AgYF₄ (R3̄m, no. 166)
functional: DFT (PBE)
lattice parameter a: 3.969 angstrom
unit-cell edge length c: 20.12 angstrom

InAl₃PAs₃ (Pmm2, no. 25)
functional: PET-OMAD-S (machine-learned potential)
transverse elastic wave velocity in the polycrystal: 2.902 km s⁻¹
Debye temperature derived from elastic moduli: 336.5 K

AgAl₃ (Pm3̄m, no. 221)
functional: DFT (r2SCAN)
electronic DOS in a window of about ±0.2 eV centered on the Fermi energy: 0.321 states/eV per atom
mean carrier speed at the Fermi energy: 13.61 10⁵ m/s

AlZnPdSc (1 1 0) (F4̄3m, no. 216), 4.5 Å film
functional: DFT (PBE)
mean NN distance: 2.632 angstrom
film thickness measured between the outermost atomic centers: 2.730 angstrom
shortest interatomic distance d_min: 2.583 angstrom